* electron-induced heterolytic cleavage AsOF → AsO⁺ + F⁻ in the gas phase: CCSD(T)//ωB97X-D3(BJ) (remark: not checked against measurements) thermochemical threshold energy at 0 K 9.76 eV
* the aqueous equilibrium [Cu(C6H6O7)(H2O)3] ⇌ [Cu(C6H5O7)(H2O)3]⁻ + H⁺, ligand, in any protonation state: citrate: PBE0-D3(BJ)/SMD//B3LYP-D4 with no outer waters and a literature proton hydration energy (remark: the same calculation in ωB97M-V/SMD missed its lab check; the method's mean absolute error on like measurements is 4.1 log units) pKa at 25 °C 5.7
* InN, hydrogen in an interstitial position: r2SCAN with HSE06 band edges + a hydrogenic model with r2SCAN's band mass (remark: an unsure finite-size correction; this method missed its lab check) transition level above valence band (+1/0) 0.67 eV, transition level below conduction band (+1/0) 0.01 eV
* tetragonal (P42/nmc) ZrO2 with Ti on 12.5% of the cation sites, clamped to the polar phase's (111) plane at +2% biaxial strain, in its own lowest orientation, one quasi-random Zr28Ti4O64 cell: r2SCAN (remark: the same calculation in r2SCAN+rVV10 missed its lab check; the tetragonal cell is distorted, and is tetragonal only on average; functionals disagree widely) mean static permittivity (at fixed strain) 45.1, static permittivity normal to the film (at fixed strain, with its fourfold axis at about 55° to the film's normal) 34.2, lowest principal static permittivity (at fixed strain) 18.7, middle principal static permittivity (at fixed strain) 41.3, highest principal static permittivity (at fixed strain) 75.2
* formation of Ir(CO)4 and H2 from IrH(CO)4 and a free H atom via gas-phase abstraction: transition-state theory with Eckart tunneling on CCSD(T)//ωB97X-D3(BJ) (remark: not checked against measurements; strong spin-orbit coupling is left out; its basis overbinds saddles with such heavy atoms, so the barrier is probably too low) log10 of the rate constant in cm³ molecule⁻¹ s⁻¹ (100 °C, high-pressure limit) -10.8, log10 of the rate constant in cm³ molecule⁻¹ s⁻¹ (200 °C, high-pressure limit) -10.7, log10 of the rate constant in cm³ molecule⁻¹ s⁻¹ (300 °C, high-pressure limit) -10.6, log10 of the rate constant in cm³ molecule⁻¹ s⁻¹ (400 °C, high-pressure limit) -10.5
* bare W(100) slab, one impact of a neutral 8 eV He atom, incident along the normal, on a line that passes 1.18 Å from W at the top and 1.79 Å from W at the top, slab at 0 K, at the moment of the greatest force on the projectile: r2SCAN+rVV10 on r2SCAN geometries (remark: not checked against measurements; one trajectory, not a mean) potential energy (relative to the slab at rest and the projectile far away) 4.83 eV
* gas-phase dissociative electron attachment e⁻ + Co(allyl)(CO) → Co(CO)⁻ + allyl: B2GP-PLYP-D3(BJ)//ωB97X-D3(BJ) (remark: not checked against measurements) thermochemical threshold energy at 0 K 2.12 eV
* an O vacancy in a stack of amorphous HfO2 between Ru(0001) electrodes, 3.3 Å from the electrode's outer plane at interface 2, in the amorphous HfO2, at a site bonded to 3 Hf, 10.5×10¹³ per cm²: HSE06 (remark: one site in one model; run without spin; not checked against measurements) formation energy at the electrode's Fermi level (against O2 molecules) 4.17 eV, scavenging energy to move this site's O into the electrode (negative if favourable) (between the electrode's inner atoms) 5.25 eV, energy to move this site's O to the nearer interface (negative if favourable) 1.13 eV
* gas-phase reaction PtBr2 → PtBr + Br: r2SCAN-D4//PBE0-D3(BJ) (remark: not checked against measurements; spin-orbit coupling is treated only roughly; the program warned about an electronic state) bond dissociation enthalpy at 298 K 328.6 kJ/mol
* MoO2(NH2)Cl adsorbate on the mixed molybdenum/nitrogen termination of beta-Mo2N(001): r2SCAN+rVV10//rev-vdW-DF2 (remark: the same calculation in rev-vdW-DF2 missed its lab check) formation energy (against Mo(s), HCl(g), NH3(g), H2O(g) and H2(g)) -5.84 eV
* magnesium-doped ZnO, hexagonal BN-like polymorph with planarity enforced, 16.7% cation-site doping, clamped to the wurtzite phase's (0001) plane at +2% biaxial strain, one quasi-random Zn40Mg8O48 cell: PBEsol (remark: not checked against measurements) energy relative to the wurtzite film 130.3 meV per formula unit
* α-Al2O3 [R-3c, No. 167], oxygen vacancy, charge +1, spin 1/2, about C2 symmetry, nucleus: O with 4 Al at 1.84 to 2.01 Å, 1.95 Å from the atom with the most spin, mean of 2 alike: DD-PBE0 on HSE06 geometries isotropic ¹⁷O hyperfine coupling a -26.6 MHz, axial ¹⁷O hyperfine coupling b (A∥ = a + 2b) -4.40 MHz, quadrupole coupling eQVzz/h of ¹⁷O 2.93 MHz, net spin on the atom (in its Voronoi cell) 0.029 electrons
* C on O's site in a stack of amorphous SiO2 between Ru(0001) electrodes with 1.1 more O per nm², 1.1 Å from the electrode's outer plane at interface 1, at a site bonded to 1 Ru + 1 Si, 10.5×10¹³ per cm²: HSE06 (remark: one site in one model; the defect moves or rebonds away from this site; run without spin; only its sign was checked against measurements) shift of the electron barrier (positive if the effective work function rises) -0.13 eV
* a-SiO2 with an OH site density of 4.1 sites/nm², reaction [C2HN3]H* + RuO4 → [C2HN3]ORuO2(OH)* at a full inhibitor layer of 1,2,4-triazole (bound by triazole + OH* → C2H2N3* + H2O; 3.4 per nm²), less one molecule per cell,, 1.45 nm² cell: optB88-vdW//r2SCAN+rVV10 (remark: not checked against measurements; one patch of a glass that a learned potential made; the slab has a lower form) reaction energy (from the separated reactants to the adsorbed products) -1.59 eV
* Ni(EtCp)2 adsorbed on Ni/Si-terminated NiSi(111) precovered with 2.6 Si per nm², 1.54 nm² cell: optB88-vdW//rev-vdW-DF2 (remark: the same calculation in rev-vdW-DF2 missed its lab check on clean surfaces) adsorption energy (negative if bound) -1.92 eV, change in adsorption energy from the clean surface (positive if weaker) 0.29 eV
* amorphous InGaZnO4, O atom (bonded to 2 In and 2 Zn; 3.25 Å from the defect) at an O vacancy (charge 0; the missing O was bonded to 1 In, 1 Ga and 1 Zn; nearest metals Zn at 1.7 Å, Ga at 1.7 Å, In at 2.5 Å, Ga at 2.6 Å and In at 2.9 Å): LAK on r2SCAN geometries (remark: such values missed their lab check; a learned potential made the glass; includes a lasting rearrangement of the glass) quadrupole coupling C_Q of ¹⁷O 1.32 MHz